Crystal	Space group	System	Method	Calculated energy band gap [eV]
monoclinic SrBi$_2$O$_4$	C2/m	under uniaxial strain of +2% in the [001] direction, other dimensions fixed	RS-DDH+SOC	4.14
hexagonal HfAuAl	P-6m2	-	HSE12s	0.00
CsCl-type RuGa	-	-	r²SCAN-L	0.00
rhombohedral Ga$_2$Al$_2$BP$_5$	R3m	under biaxial strain of +1.5% in the (10-10) plane, other dimensions fixed	HSEsol	1.51